DFT results

[DFT (r2SCAN)] CdPd2Mg (space group Fm-3m): formation enthalpy = -0.6 eV per atom